Simulation summary

Q: What does DFT-r2SCAN give for orthorhombic LiBi3O4I2 (Amm2)?
A: The lithium electric field gradient (Vzz) is 0.28 ×10²¹ V/m², the Li quadrupolar asymmetry parameter ηQ is 0.02, the Li quadrupolar coupling constant CQ (absolute value) is 0.269 MHz, the highest-frequency Li NQR line is 0.134 MHz, the oxygen electric field gradient (Vzz) is -5.67 ×10²¹ V/m² and the O quadrupolar asymmetry parameter ηQ is 0.26.

Task: estimate the DFT-r2SCAN result for LaY2 (C2/m).
Answer: lanthanum electric field gradient (Vzz) -6.73 ×10²¹ V/m², La quadrupolar asymmetry parameter ηQ 0.29, La quadrupolar coupling constant CQ (absolute value) 33.5 MHz and highest-frequency La NQR line 7.13 MHz

Task: estimate the r²SCAN+rVV10 result for orthorhombic Rb2Tl2Cl5 (Ima2).
Answer: rubidium electric field gradient (Vzz) -0.99 ×10²¹ V/m², Rb quadrupolar asymmetry parameter ηQ 0.75, Rb quadrupolar coupling constant CQ (absolute value) 3.20 MHz and highest-frequency Rb NQR line 1.74 MHz

Q: What does r²SCAN+rVV10 give for rhombohedral Ag2PbSnBr6 (R-3)?
A: The silver electric field gradient (Vzz) is 0.35 ×10²¹ V/m², the Ag quadrupolar asymmetry parameter ηQ is 0.00, the lead electric field gradient (Vzz) is 2.90 ×10²¹ V/m², the Pb quadrupolar asymmetry parameter ηQ is 0.00, the tin electric field gradient (Vzz) is -0.70 ×10²¹ V/m² and the Sn quadrupolar asymmetry parameter ηQ is 0.00.

Task: estimate the DFT-r2SCAN result for Pd12Cu6In (R-3).
Answer: copper electric field gradient (Vzz) 0.71 ×10²¹ V/m², Cu quadrupolar asymmetry parameter ηQ 0.77, Cu quadrupolar coupling constant CQ (absolute value) 3.77 MHz, highest-frequency Cu NQR line 2.06 MHz, indium electric field gradient (Vzz) -0.34 ×10²¹ V/m² and In quadrupolar asymmetry parameter ηQ 0.00

Q: What does DFT-r2SCAN give for monoclinic Sc4SiPTe2 (P2/m)?
A: The silicon electric field gradient (Vzz) is -0.26 ×10²¹ V/m², the Si quadrupolar asymmetry parameter ηQ is 0.77, the phosphorus electric field gradient (Vzz) is -0.09 ×10²¹ V/m² and the P quadrupolar asymmetry parameter ηQ is 0.46.

Task: estimate the DFT-r2SCAN result for orthorhombic YSc2Ag (Immm).
Answer: yttrium electric field gradient (Vzz) 4.52 ×10²¹ V/m², Y quadrupolar asymmetry parameter ηQ 0.01, scandium electric field gradient (Vzz) 3.06 ×10²¹ V/m², Sc quadrupolar asymmetry parameter ηQ 0.26, Sc quadrupolar coupling constant CQ (absolute value) 16.3 MHz and highest-frequency Sc NQR line 3.46 MHz

Q: What does DFT-r2SCAN give for tetragonal HfTi3Mn2 (P4/mmm)?
A: The hafnium electric field gradient (Vzz) is 2.47 ×10²¹ V/m², the Hf quadrupolar asymmetry parameter ηQ is 0.00, the Hf quadrupolar coupling constant CQ (absolute value) is 201 MHz, the highest-frequency Hf NQR line is 43.1 MHz, the manganese electric field gradient (Vzz) is 0.37 ×10²¹ V/m² and the Mn quadrupolar asymmetry parameter ηQ is 0.00.

Task: estimate the r²SCAN+rVV10 result for orthorhombic Ba6Zn2Ga (Fmmm).
Answer: zinc electric field gradient (Vzz) 0.35 ×10²¹ V/m², Zn quadrupolar asymmetry parameter ηQ 0.65, Zn quadrupolar coupling constant CQ (absolute value) 1.02 MHz, highest-frequency Zn NQR line 0.286 MHz, gallium electric field gradient (Vzz) -0.09 ×10²¹ V/m² and Ga quadrupolar asymmetry parameter ηQ 0.33

Q: What does DFT-r2SCAN give for rhombohedral Y3Ni8Rh (R-3m)?
A: The rhodium electric field gradient (Vzz) is -10.6 ×10²¹ V/m² and the Rh quadrupolar asymmetry parameter ηQ is 0.00.

Q: What does r²SCAN+rVV10 give for TlZnScCl6 (P-31c)?
A: The scandium electric field gradient (Vzz) is 0.096 ×10²¹ V/m², the Sc quadrupolar asymmetry parameter ηQ is 0.00, the Sc quadrupolar coupling constant CQ (absolute value) is 0.512 MHz, the highest-frequency Sc NQR line is 0.110 MHz, the chlorine electric field gradient (Vzz) is -6.66 ×10²¹ V/m² and the Cl quadrupolar asymmetry parameter ηQ is 0.37.

Q: What does DFT-r2SCAN give for monoclinic V10Mn (C2/m)?
A: The manganese electric field gradient (Vzz) is -0.70 ×10²¹ V/m², the Mn quadrupolar asymmetry parameter ηQ is 0.62, the Mn quadrupolar coupling constant CQ (absolute value) is 5.61 MHz and the highest-frequency Mn NQR line is 1.58 MHz.